Task: estimate the r2SCAN+rVV10 result for glassy B–C–H (33 at.% B, 42 at.% C and 25 at.% H, 2.004 g/cm3) (remark: a learned potential made the glass).
Answer: Cahill-Pohl lower limit to the thermal conductivity at 300 K 1.9 W/m-K, Cahill minimum lattice thermal conductivity κ_min at high temperature 3.4 W/m-K, longitudinal sound velocity 10.7 km/s and transverse sound speed c_T 6.09 km/s